Computed values

Formula & Symmetry & Method & Colour parameter L* & a* value & b* value & Chroma C* \\
\hline
MnIrBr6 & P-31m & r2SCAN+U+rVV10 & 46 & -5 & -7 & 9 \\
Sc$_2$AgS$_4$ & Fd$\bar{3}$m & r2SCAN & 44 & 4 & -15 & 16 \\
ordered NiGa$_{0.5}$Al$_{1.5}$ & P$\bar{4}$m2 & r2SCAN & 77 & 11 & 14 & 18 \\
Ga$_5$RuZr & P4/mmm & r2SCAN & 74 & 5 & 1 & 5 \\
Th$_4$LaSe$_5$ & C2/m & r2SCAN+rVV10 & 80 & 3 & 40 & 40 \\
ScAl2Ge & I4/mmm & r2SCAN & 83 & -1 & -1 & 1 \\
TaNb6W & Amm2 & r2SCAN & 78 & 1 & -1 & 2 \\
Zn$_6$AgCu$_2$ & C2/m & r2SCAN & 85 & 0.00 & -1 & 1 \\
NbSiP & I4/mmm & r2SCAN & 73 & 2 & 3 & 3 \\
YRh2PdGa4 & R-3m & r2SCAN & 76 & 2 & 7 & 7 \\
Bi$_2$Ag$_3$Sr & C2/m & r2SCAN+rVV10 & 78 & -1 & -1 & 2 \\
AuPt$_3$ & R$\bar{3}$m & r2SCAN & 88 & 1 & 3 & 4 \\